First-principles data

Task: estimate the WC result for trigonal Ca2PdAu3Cd2 in #156.
Answer: density of states within about 0.2 eV of the Fermi energy 0.375 states/eV per atom

Q: What does r2SCAN+SOC give for rhombohedral LaNiO3 (+2.4% uniaxial strain along [1-100]) (remark: doubtful: the differences between the cells may be largely numerical noise or rounding)?
A: The density of states within about 0.2 eV of the Fermi energy is 0.294 states/eV per atom.

Task: estimate the HSE06 result for MnNi6 in C2/m (on the lattice of MnFe6).
Answer: density of states within about 0.2 eV of the Fermi energy 0.376 states/eV per atom, near-E_F spin polarization -42.09 % and maximum atom-resolved spin moment 3.714 μB

Q: What does HSE03 give for tetragonal Zr2MnIr2CuAl2 in #115?
A: The density of states within about 0.2 eV of the Fermi energy is 0.274 states/eV per atom.